Computed values

- NbW2C2N (space group Amm2): SOGGA formation enthalpy -0.53 eV/atom
- BaCrF6 (space group R-3m), at 4 GPa: DFT-r2SCAN spin polarization around the Fermi energy 100 %, maximum spin magnetic moment on a single atom 1.772 μB
- ordered Sc0.5In0.5N (space group I4_1/amd): PET-OMAD-S (machine-learned potential) incompressibility 179 GPa
- Ga3BNAs3 (space group Pmm2): r²SCAN+SOC formation enthalpy -0.15 eV/atom